DFT results

With r2SCAN, we obtain for an O atom (bonded to 2 Ga and 1 Zn; 2.53 Å from the defect) at interstitial H (charge +1; as a hydroxyl; nearest metals Zn at 2.3 Å, Ga at 2.4 Å, Zn at 2.8 Å, Ga at 3.0 Å and Ga at 3.1 Å) in a-Ga-Zn-O (cation ratio Ga:Zn = 2:1) (remark: not checked against measurements; a learned potential made the glass; without the cell's charged background, about 0.2 eV higher per unit of positive charge; with the core hole its sign may differ) an initial-state contribution to the O 1s binding energy shift from the average over O atoms in the defect-free film of -0.14 eV and an initial-state O 1s core-level binding energy shift relative to the same atom in the defect-free structure of 0.02 eV.